Simulation summary

With LDA, we obtain for the (001) surface of NaHF2 (Pnnm) (8.6 Å film) a CBM depth below vacuum of 1.81 eV.
With PBEsol, we obtain for the (001) surface of SiSn (P4322) (4.5 Å film, hydrogen-capped) a CBM depth below vacuum of 3.14 eV.